First-principles data

theta-CuAl2 (#140), substitutional Cd on the Cu site, with 12.5% cadmium by DFT (r2SCAN) => average DOS within approximately ±0.4 eV of the Fermi level 0.313 states/eV per atom
Ti6Al7 (R-3m) by DFT (LDA) => average DOS within approximately ±0.4 eV of the Fermi level 0.659 states/eV per atom
AgCu8Se6 (R-3) by HSE12s => average DOS within approximately ±0.4 eV of the Fermi level 0.417 states/eV per atom
monoclinic Hf5Te8 (#12) by r2SCAN+D3(BJ)-ATM+SOC => average DOS within approximately ±0.4 eV of the Fermi level 0.458 states/eV per atom
MnIn2SnO6 (R3), neutral H interstitial, 40-atom cell by EV93 => average DOS within approximately ±0.4 eV of the Fermi level 0.042 states/eV per atom, spin polarisation near the Fermi level -12.34 %, total spin moment ms of the cell 19.95 μ_B, largest local magnetic moment (spin contribution) 4.481 μ_B
orthorhombic SnNi5Se2 (#69) by r2SCAN-L => average DOS within approximately ±0.4 eV of the Fermi level 0.610 states/eV per atom
tetragonal FeMoV2 (#123), neutral Mo vacancy, 32-atom simulation cell by DFT (r2SCAN) (remark: doubtful: the average over energy may be far from the value at the Fermi level itself, and can even change the other way) => average DOS within approximately ±0.4 eV of the Fermi level 0.734 states/eV per atom
monoclinic Nb2TaC3 (#12), substitutional O on the C site (site 1 of 2), 1 of 18 replaced by hybrid DFT (HSE06) => average DOS within approximately ±0.4 eV of the Fermi level 0.268 states/eV per atom
LaZnAl (C2/m) by hybrid DFT (HSE06) => average DOS within approximately ±0.4 eV of the Fermi level 0.420 states/eV per atom, GH 42.90 GPa, Hill-averaged Young's modulus 102.7 GPa, Poisson's ratio (Voigt–Reuss–Hill average) 0.197, longitudinal wave speed cL in a polycrystal 4.558 km/s, vt (polycrystal) 2.800 km/s
Mg9Si5 (P63/m), Cu substituting for Mg (11-fold site), 1 in 18 by MS-PBEl => average DOS within approximately ±0.4 eV of the Fermi level 0.187 states/eV per atom
tetragonal PdMg2 (#141), neutral Mg vacancy (14-fold site), 48-atom simulation cell by DFT (PBEsol) => average DOS within approximately ±0.4 eV of the Fermi level 0.383 states/eV per atom
tetragonal RhIrY2 (#123) by DFT (LDA) => average DOS within approximately ±0.4 eV of the Fermi level 0.441 states/eV per atom
face-centered cubic Rh, substitutional Pb impurity, 1 of 27 replaced by r2SCAN+rVV10 => average DOS within approximately ±0.4 eV of the Fermi level 1.380 states/eV per atom
trigonal Rh2SrO6 (#162), substitutional Ru on the Rh site, 1 of 6 replaced by DFT (PBEsol) => average DOS within approximately ±0.4 eV of the Fermi level 0.706 states/eV per atom, spin polarisation near the Fermi level -3.17 %, total spin moment ms of the cell 0.141 μ_B, largest local magnetic moment (spin contribution) 0.339 μ_B
SrCa2Nb3O9 (P-3m1) by optPBE-vdW => average DOS within approximately ±0.4 eV of the Fermi level 0.255 states/eV per atom
Au4InBi (Cmcm), Pb substituting for In, 25% Pb by r2SCAN+SOC (remark: doubtful) => average DOS within approximately ±0.4 eV of the Fermi level 0.342 states/eV per atom